Formula  Space group  Method  Density of states within about 0.2 eV of the Fermi level [states/eV per atom]
CoIrGe2Si2  R-3m  RPBE  0.412